Cd2HgS2Se (P3m1), +1.6% biaxial strain in the (0001) plane | DFT-HSE06 | calculated band gap: 0.87 eV
tetragonal O3PbTi (P4mm, No. 99), +4.5% axial strain along [110] at fixed cross-section | DFT-PBEsol | mean nearest-neighbour distance: 2.010 Å | largest Ti–ligand distance in the first coordination shell: 2.011 Å
trigonal ClCuPSb (P3m1, No. 156) | PBE+D3(BJ) (remark: without LO-TO splitting) | highest-frequency Γ mode without LO–TO splitting: 321 cm^-1
SiC (C2/c) | DFT (LDA) (remark: doubtful: the cells may differ in a second way, such as a distortion that only some of them made, so their differences needn't come from the stated change) | formation energy: 0.56 eV atom⁻¹ [expt.: SiC (phase not stated): formation enthalpy = -65.3 kJ/mol (298 K, marked uncertain)]
rhombohedral AlN4ScY2 (R-3m, No. 166), (10-10)-plane biaxial strain: +0.5% | DFT-r2SCAN | E_strained − E_unstrained: 0.703 meV/atom | average of the two in-plane principal stresses (tension taken as positive): 1.821 GPa
Au4InBi (R3), -1.5% biaxial strain in the (0001) plane | PET-OMat-S+D3(BJ) (machine-learned potential) | atomic volume: 20.1 Å³/atom
Hf2TiMoSi4 (Pmmm), at 16 GPa | DFT-PBE | electronic density of states near the Fermi level (within about 0.2 eV): 0.596 states/eV per atom
Hf3TiO8 (I-42m) | GW (G₀W₀@PBE) | calculated min. direct gap: 5.572 eV
rhombohedral LiSbTe2 (R-3m, No. 166) | DFT-PBEsol (remark: without LO-TO splitting) | highest-frequency Γ mode without LO–TO splitting: 216 cm^-1
monoclinic AlO3Sc (C2/m, No. 12), (001)-plane biaxial strain: +1.6% | DFT-PBEsol | a-axis length: 12.80 Å | lattice parameter b: 3.166 Å | cell parameter along the c axis: 5.793 Å | volumetric mass density: 3.472 g cm⁻³ | mean nearest-neighbour distance: 1.836 Å | shortest Sc–neighbor distance in the first coordination shell: 2.038 Å [expt.: unstrained AlO3Sc (perovskite, Pnma): density = 4.28 g/cm³]
trigonal Al2As3In (P3m1, No. 156), uniaxially strained by +0.8% along [0001] | DFT-PBEsol | a-axis length: 4.104 Å | cell parameter along the c axis: 10.16 Å | volumetric mass density: 4.409 g cm⁻³ | mean nearest-neighbour distance: 2.489 Å | shortest In–neighbor distance in the first coordination shell: 2.579 Å | largest In–ligand distance in the first coordination shell: 2.641 Å
tetragonal Mg2O5Zn3 (I-4m2, No. 119) | PBE+D3(BJ) (remark: doubtful: it includes the strain energy of another functional's geometry) | formation energy: -1.92 eV atom⁻¹